First-principles data

Within r2SCAN on r2SCAN+rVV10 geometries, intact adsorbed W(CO)6 on bare Si(100), with buckled dimers (p(2×2)) (coverage 0.85 per nm²) (remark: at best metastable, as a reacted form is lower) is found to have a vacuum level with the adsorbate relative to that of the adsorbate-free surface of -0.15 eV.
Reacted BF3 (split into CH3BF2 (with CH3 from the slab, with no bond to the surface) and F (on Si)) on amorphous SiO2 with 4.1 Si-CH3 per nm² (coverage 0.69 per nm²) was studied in r2SCAN on r2SCAN+rVV10 geometries (remark: one small patch, and a learned potential made the glass; other products may be lower), where its vacuum level with the adsorbate relative to that of the adsorbate-free surface equals 0.33 eV.
Within r2SCAN on r2SCAN+rVV10 geometries, intact adsorbed MoF6 on pristine monoclinic HfO2(-111) (coverage 0.76 per nm²) (remark: at best metastable, as a reacted form is lower) is found to have a vacuum level with the adsorbate relative to that of the adsorbate-free surface of 0.45 eV.
Intact adsorbed CHF3 on bare α-Al2O3(0001) (coverage 0.73 per nm²) was studied in r2SCAN on r2SCAN+rVV10 geometries, where its vacuum level with the adsorbate relative to that of the adsorbate-free surface equals -0.05 eV.